compound	system	method	remark	effective activation Gibbs energy at 25 °C (maximum rise above the lowest preceding minimum, reactants included) [kJ/mol]	decadic logarithm of the Eyring–Polanyi rate per bond in s⁻¹ at 25 °C with the pre-formed etchant complex at 1 mol dm⁻³
aqueous-phase H2O2/HF oxidation of the Si–Si bond in a SiH(SiH3)F-SiH3 cluster representing silicon	3 extra waters included explicitly, relative to the preassociated etchant at 1 M, multistep oxidation path	LC-ωPBE-D3(BJ)/SMD//B3LYP-D4	this method missed its lab check	97.8	-4.3